Calculated properties

We ran HSE06+D3 on ScHBr2 (P63/mmc, no. 194) and found that its magnetic moment per atom is 0.0 μB per atom.
When Si2BP (P2221) is calculated with r²SCAN, the magnetic moment per atom is 0.0 μB per atom.
When the iron aluminum germanide Fe4AlGe (P3m1, no. 156) is calculated with r²SCAN, the magnetic moment per atom is 1.6 μB per atom.
We ran HSE on the scandium indium oxide ScInO3 (P63cm, no. 185) and found that its magnetic moment per atom is 0.0 μB per atom.
We ran r2SCAN+rVV10 on the yttrium nickel germanide YNiGe2 (Cmcm, no. 63) and found that its magnetic moment per atom is 0.0 μB per atom.
We ran r2SCAN0 on palmierite-type Ba3Nb2O8 and found that its magnetic moment per atom is 0.0 μB per atom.
We ran r²SCAN on the Ba-Ag compound Ba3Ag8 (C2/m, no. 12) and found that its magnetic moment per atom is 0.0 μB per atom.
We ran r²SCAN on the Sr-Ag-Cd compound SrAg4Cd (P-6m2, no. 187) and found that its magnetic moment per atom is 0.0 μB per atom.
We ran r2SCANh on the strontium tungsten oxide Sr7W4O19 (C2/m, no. 12) and found that its magnetic moment per atom is 0.0 μB per atom.
We ran rev-vdW-DF2 on rock-salt PbTe (Fm-3m, no. 225) and found that its magnetic moment per atom is 0.0 μB per atom.
We ran r2SCAN+rVV10 on Cu2ZnSiSe3S (P1) and found that its magnetic moment per atom is 0.0 μB per atom.
When the calcium magnesium tungsten oxide Ca2MgWO6 (P21/c, no. 14) is calculated with HSE, the magnetic moment per atom is 0.0 μB per atom.
We ran r2SCAN+U on the titanium tungsten oxide Ti2WO6 (P-31m, no. 162) and found that its magnetic moment per atom is 0.2 μB per atom.
When MgTe3O8 (P42/m, no. 84) is calculated with r2SCAN+rVV10, the magnetic moment per atom is 0.0 μB per atom.
When CaY2Ge4O12 (Cmme) is calculated with r2SCAN+rVV10, the magnetic moment per atom is 0.0 μB per atom.
We ran r2SCAN+rVV10 on the scandium indium telluride ScInTe3 (R3m, no. 160) and found that its magnetic moment per atom is 0.0 μB per atom.